titanium monosilicide (TiSi) (space group Cmcm, No. 63) by LDA => calculated band gap 0.0 eV [experimental value: TiSi (Pnma): band gap 0 eV (metallic, no gap)]
PbGeO4 (space group Pnc2, No. 30) by r2SCAN => calculated band gap 0.6 eV
SnTi3 (space group Pmmn, No. 59) by HISS => calculated band gap 0.0 eV
ZnMgFr2I6 (space group P-3m1, No. 164) by HSE06 => calculated band gap 3.2 eV